We ran HSE06-D3(BJ)//r²SCAN+rVV10 on the reaction PH3(g) → PH2* + H* (dissociative adsorption) at facing atoms of two dimer rows (bare Si and bare Si) on clean (001) surface of silicon with 2×1 periodicity (2.36 nm² cell) (remark: not checked against measurements; a state with two lone dangling bonds may have a lower, spin-polarized form) and found that its product energy referenced to the separated reactants is -2.16 eV.

We ran r²SCAN + spin-orbit coupling + Boltzmann transport with a constant mean free path on HfGa (space group #57) (r2SCAN structure, axes c < b < a) (remark: the same calculation in r2SCAN missed its lab check; so anisotropic that a polycrystal's value can lie far from the mean) and found that its ordinary R_H (B ∥ a, B → 0, 295 K) is -4.26 ×10⁻¹⁰ m³/C, its ordinary low-field Hall coefficient R_H for B ∥ b at 295 K (negative for electrons) is 1.05 ×10⁻¹⁰ m³/C, its ordinary weak-field Hall coefficient at 295 K with the field along the c axis (negative for electron-like carriers) is -9.46 ×10⁻¹⁰ m³/C and its low-field ordinary Hall constant at 295 K, averaged over field directions (positive if hole-like) is -4.22 ×10⁻¹⁰ m³/C.

When NiAl3 (space group Pnma) is calculated with RPBE//rev-vdW-DF2, the harmonic formation enthalpy at 298 K is -0.394 eV per atom.

When the aqueous SiF3-CH(SiH3)2 + OH⁻ reaction (Si-C bond broken, SiC or SiCO cluster model) (3 further explicit waters, etchant at 1 mol/L, associative path) is calculated with r²SCAN-D4/SMD//B3LYP-D4 (remark: this method missed its lab check; no saddle was found, so a constrained structure stands in for it), the Gibbs energy of activation Δ‡G for TS1 measured from the isolated reactants (formation of the Si-O bond, 25 °C) is 34.4 kJ/mol.

We ran LC-ωPBE-D3(BJ)/SMD//B3LYP-D4 on the aqueous-phase reaction in which H2O2 oxidizes the Si-H bond of a Si(GeH3)(OH)2-H cluster used to model SiGe (3 further explicit waters, etchant at 1 mol/L, multistep oxidation) (remark: this method missed its lab check) and found that its Gibbs energy of activation at 25 °C taken as the largest increase from the reactants or any preceding minimum is 142.4 kJ/mol and its log10 k (Eyring, per bond, k in s⁻¹, 25 °C, 1 M etchant) is -12.2.

We ran ωB97X-D3(BJ) on the gas-phase ligand exchange RhCl3 + Al(CH3)3 → Rh(CH3)Cl2 + Al(CH3)2Cl and found that its newly formed Rh–C bond distance in product 1 is 2.01 angstrom, its Mayer's bond order for the new rhodium-carbon bond in the first-listed product is 1.04, its Rh Hirshfeld charge (first product) is 0.47 e, its length of the new aluminum–chlorine bond in the second reaction product is 2.11 angstrom, its second-product Mayer bond order for the newly created Al–Cl bond is 1.14 and its Hirshfeld atomic charge of Al in the second reaction product is 0.58 e.

When interstitial O in amorphous In-Ga oxide (In:Ga = 2:1) (at a site where it rests at charge 0 as a peroxide ion, with O bonded to Ga at 1.88 Å, In at 2.39 Å, and O bonded to Ga at 1.90 Å, In at 2.23 Å) is calculated with HSE06 (remark: a learned potential made the glass; not checked against measurements, and a related check on crystals missed; one site in one model), the charge-state transition level (0/-2) referenced to the VBM is 1.38 eV.

When migration of the H interstitial in TiAlN2 (space group #141) (at the highest saddle for diffusion in three dimensions, H next to 1 N and 1 Ti) is calculated with r2SCAN, the shortest hydrogen-nitrogen distance is 1.35 angstrom, the shortest hydrogen-titanium distance is 1.69 angstrom, the distance between the H atom and the closest N site of the perfect lattice is 1.34 angstrom and the H hop length is 0.88 angstrom.